r²SCAN+rVV10 run on Na2ZnSiO4 [No. 7] finished: net spin moment = 0.00 μB/atom